Computed values

crystal, theory, shortest Al-S distance (centre to ligand) [Å], longest Al-S distance (centre to ligand) [Å], intrinsic atomic orbital charge on the central Al [e], Bader charge on the central Al [e], distance between the two central atoms [Å]
gaseous [Al(SMe)3]2, PBE0-D3(BJ), 2.195, 2.354, 0.64, 2.30, 3.130